Calculated properties

Compound; Symmetry; Method; E_mix (ref. LiAlS2 and LiGaS2, both R3m) [meV atom⁻¹]
Li3AlGa2S6; Cm; DFT-HSE06; 0.398